When ReSnTeS2Se (Cm) is calculated with DFT (LDA), the electronic DOS in a window of about ±0.4 eV centered on the Fermi energy is 0.409 states/eV per atom.